[G0W0@ωB97X-D3(BJ)//ωB97X-D3(BJ)] gaseous Cu(NMe2), name: (dimethylamido)copper (remark: not checked against measurements): binding energy of occupied level 7 counted down from the HOMO, degenerate levels counted once = 13.1 eV, binding energy of occupied level 8 counted down from the HOMO, degenerate levels counted once = 14.3 eV, binding energy of occupied level 9 counted down from the HOMO, degenerate levels counted once = 14.7 eV, binding energy of occupied level 10 counted down from the HOMO, degenerate levels counted once = 15.1 eV, binding energy of occupied level 11 counted down from the HOMO, degenerate levels counted once = 19.2 eV, binding energy of occupied level 12 counted down from the HOMO, degenerate levels counted once = 22.1 eV
[G0W0@ωB97X-D3(BJ)//ωB97X-D3(BJ)] gaseous SiFBr2I, name: dibromofluoroiodosilane: binding energy of occupied level 7 counted down from the HOMO, degenerate levels counted once = 15.9 eV, binding energy of occupied level 8 counted down from the HOMO, degenerate levels counted once = 16.7 eV, binding energy of occupied level 9 counted down from the HOMO, degenerate levels counted once = 19.0 eV
[G0W0@ωB97X-D3(BJ)//ωB97X-D3(BJ)] gaseous MnCp(OH), name: (cyclopentadienyl)(hydroxo)manganese (remark: not checked against measurements): binding energy of occupied level 7 counted down from the HOMO, degenerate levels counted once = 11.3 eV, binding energy of occupied level 8 counted down from the HOMO, degenerate levels counted once = 12.0 eV, binding energy of occupied level 9 counted down from the HOMO, degenerate levels counted once = 12.4 eV, binding energy of occupied level 10 counted down from the HOMO, degenerate levels counted once = 13.3 eV, binding energy of occupied level 11 counted down from the HOMO, degenerate levels counted once = 13.5 eV, binding energy of occupied level 12 counted down from the HOMO, degenerate levels counted once = 13.8 eV
[G0W0@ωB97X-D3(BJ)//ωB97X-D3(BJ)] gaseous GeF2Br, name: bromodifluorogermyl radical (remark: not checked against measurements): binding energy of occupied level 7 counted down from the HOMO, degenerate levels counted once = 15.4 eV, binding energy of occupied level 8 counted down from the HOMO, degenerate levels counted once = 15.9 eV, binding energy of occupied level 9 counted down from the HOMO, degenerate levels counted once = 16.1 eV, binding energy of occupied level 10 counted down from the HOMO, degenerate levels counted once = 16.1 eV, binding energy of occupied level 11 counted down from the HOMO, degenerate levels counted once = 16.4 eV, binding energy of occupied level 12 counted down from the HOMO, degenerate levels counted once = 16.9 eV
[G0W0@ωB97X-D3(BJ)//ωB97X-D3(BJ)] gaseous MoF5(NH2), name: amidopentafluoromolybdenum (remark: not checked against measurements): binding energy of occupied level 7 counted down from the HOMO, degenerate levels counted once = 16.7 eV, binding energy of occupied level 8 counted down from the HOMO, degenerate levels counted once = 16.9 eV, binding energy of occupied level 9 counted down from the HOMO, degenerate levels counted once = 17.2 eV, binding energy of occupied level 10 counted down from the HOMO, degenerate levels counted once = 17.9 eV, binding energy of occupied level 11 counted down from the HOMO, degenerate levels counted once = 18.6 eV, binding energy of occupied level 12 counted down from the HOMO, degenerate levels counted once = 19.1 eV
[G0W0@ωB97X-D3(BJ)//ωB97X-D3(BJ)] gaseous SnMe3, name: trimethyltin (remark: not checked against measurements): binding energy of occupied level 7 counted down from the HOMO, degenerate levels counted once = 14.9 eV, binding energy of occupied level 8 counted down from the HOMO, degenerate levels counted once = 21.8 eV, binding energy of occupied level 9 counted down from the HOMO, degenerate levels counted once = 22.3 eV
[G0W0@ωB97X-D3(BJ)//ωB97X-D3(BJ)] gaseous Ru(EtCp)Et(CO)2, name: dicarbonyl(ethyl)(ethylcyclopentadienyl)ruthenium (remark: not checked against measurements): binding energy of occupied level 7 counted down from the HOMO, degenerate levels counted once = 12.0 eV, binding energy of occupied level 8 counted down from the HOMO, degenerate levels counted once = 12.4 eV, binding energy of occupied level 9 counted down from the HOMO, degenerate levels counted once = 12.8 eV, binding energy of occupied level 10 counted down from the HOMO, degenerate levels counted once = 13.6 eV, binding energy of occupied level 11 counted down from the HOMO, degenerate levels counted once = 14.1 eV, binding energy of occupied level 12 counted down from the HOMO, degenerate levels counted once = 14.5 eV
[G0W0@ωB97X-D3(BJ)//ωB97X-D3(BJ)] gaseous PtI2, name: platinum diiodide (remark: not checked against measurements): binding energy of occupied level 7 counted down from the HOMO, degenerate levels counted once = 10.7 eV, binding energy of occupied level 8 counted down from the HOMO, degenerate levels counted once = 10.9 eV, binding energy of occupied level 9 counted down from the HOMO, degenerate levels counted once = 11.1 eV, binding energy of occupied level 10 counted down from the HOMO, degenerate levels counted once = 12.8 eV, binding energy of occupied level 11 counted down from the HOMO, degenerate levels counted once = 13.5 eV, binding energy of occupied level 12 counted down from the HOMO, degenerate levels counted once = 14.0 eV
[G0W0@ωB97X-D3(BJ)//ωB97X-D3(BJ)] gaseous CF3C≡CF, name: tetrafluoropropyne (remark: not checked against measurements): binding energy of occupied level 7 counted down from the HOMO, degenerate levels counted once = 20.7 eV, binding energy of occupied level 8 counted down from the HOMO, degenerate levels counted once = 21.1 eV, binding energy of occupied level 9 counted down from the HOMO, degenerate levels counted once = 22.2 eV, binding energy of occupied level 10 counted down from the HOMO, degenerate levels counted once = 24.4 eV, binding energy of occupied level 11 counted down from the HOMO, degenerate levels counted once = 26.5 eV, binding energy of occupied level 12 counted down from the HOMO, degenerate levels counted once = 38.6 eV
[G0W0@ωB97X-D3(BJ)//ωB97X-D3(BJ)] gaseous MnI(CO)2, name: dicarbonyliodomanganese (remark: not checked against measurements): binding energy of occupied level 7 counted down from the HOMO, degenerate levels counted once = 10.3 eV, binding energy of occupied level 8 counted down from the HOMO, degenerate levels counted once = 10.9 eV, binding energy of occupied level 9 counted down from the HOMO, degenerate levels counted once = 11.4 eV, binding energy of occupied level 10 counted down from the HOMO, degenerate levels counted once = 11.4 eV, binding energy of occupied level 11 counted down from the HOMO, degenerate levels counted once = 15.4 eV, binding energy of occupied level 12 counted down from the HOMO, degenerate levels counted once = 15.8 eV
[G0W0@ωB97X-D3(BJ)//ωB97X-D3(BJ)] gaseous WCl5(OtBu), name: (tert-butoxo)pentachlorotungsten (remark: not checked against measurements): binding energy of occupied level 7 counted down from the HOMO, degenerate levels counted once = 13.3 eV, binding energy of occupied level 8 counted down from the HOMO, degenerate levels counted once = 13.8 eV, binding energy of occupied level 9 counted down from the HOMO, degenerate levels counted once = 14.1 eV, binding energy of occupied level 10 counted down from the HOMO, degenerate levels counted once = 14.5 eV, binding energy of occupied level 11 counted down from the HOMO, degenerate levels counted once = 14.7 eV, binding energy of occupied level 12 counted down from the HOMO, degenerate levels counted once = 14.8 eV
[G0W0@ωB97X-D3(BJ)//ωB97X-D3(BJ)] gaseous Ru(CO)(PMe3), name: carbonyl(trimethylphosphine)ruthenium (remark: not checked against measurements; a ground state's spin is unsure): binding energy of occupied level 7 counted down from the HOMO, degenerate levels counted once = 13.7 eV, binding energy of occupied level 8 counted down from the HOMO, degenerate levels counted once = 13.7 eV, binding energy of occupied level 9 counted down from the HOMO, degenerate levels counted once = 13.7 eV, binding energy of occupied level 10 counted down from the HOMO, degenerate levels counted once = 13.9 eV, binding energy of occupied level 11 counted down from the HOMO, degenerate levels counted once = 14.4 eV, binding energy of occupied level 12 counted down from the HOMO, degenerate levels counted once = 15.0 eV
[G0W0@ωB97X-D3(BJ)//ωB97X-D3(BJ)] gaseous OCH3, name: methoxy radical (remark: not checked against measurements): binding energy of occupied level 7 counted down from the HOMO, degenerate levels counted once = 16.4 eV, binding energy of occupied level 8 counted down from the HOMO, degenerate levels counted once = 17.1 eV, binding energy of occupied level 9 counted down from the HOMO, degenerate levels counted once = 22.1 eV, binding energy of occupied level 10 counted down from the HOMO, degenerate levels counted once = 22.7 eV, binding energy of occupied level 11 counted down from the HOMO, degenerate levels counted once = 30.8 eV, binding energy of occupied level 12 counted down from the HOMO, degenerate levels counted once = 32.4 eV
[G0W0@ωB97X-D3(BJ)//ωB97X-D3(BJ)] gaseous GeCl3(dmae), name: trichloro(2-dimethylaminoethoxy)germane: binding energy of occupied level 7 counted down from the HOMO, degenerate levels counted once = 12.3 eV, binding energy of occupied level 8 counted down from the HOMO, degenerate levels counted once = 13.1 eV, binding energy of occupied level 9 counted down from the HOMO, degenerate levels counted once = 13.6 eV, binding energy of occupied level 10 counted down from the HOMO, degenerate levels counted once = 13.9 eV, binding energy of occupied level 11 counted down from the HOMO, degenerate levels counted once = 14.1 eV, binding energy of occupied level 12 counted down from the HOMO, degenerate levels counted once = 15.1 eV
[G0W0@ωB97X-D3(BJ)//ωB97X-D3(BJ)] gaseous Ru(allyl)Br(CO)2, name: (allyl)bromodicarbonylruthenium (remark: not checked against measurements): binding energy of occupied level 7 counted down from the HOMO, degenerate levels counted once = 11.0 eV, binding energy of occupied level 8 counted down from the HOMO, degenerate levels counted once = 12.3 eV, binding energy of occupied level 9 counted down from the HOMO, degenerate levels counted once = 14.2 eV, binding energy of occupied level 10 counted down from the HOMO, degenerate levels counted once = 15.5 eV, binding energy of occupied level 11 counted down from the HOMO, degenerate levels counted once = 16.1 eV, binding energy of occupied level 12 counted down from the HOMO, degenerate levels counted once = 16.3 eV
[G0W0@ωB97X-D3(BJ)//ωB97X-D3(BJ)] gaseous TiClBr2, name: dibromochlorotitanium (remark: not checked against measurements): binding energy of occupied level 7 counted down from the HOMO, degenerate levels counted once = 12.5 eV, binding energy of occupied level 8 counted down from the HOMO, degenerate levels counted once = 12.6 eV, binding energy of occupied level 9 counted down from the HOMO, degenerate levels counted once = 12.6 eV, binding energy of occupied level 10 counted down from the HOMO, degenerate levels counted once = 12.7 eV, binding energy of occupied level 11 counted down from the HOMO, degenerate levels counted once = 13.6 eV, binding energy of occupied level 12 counted down from the HOMO, degenerate levels counted once = 13.6 eV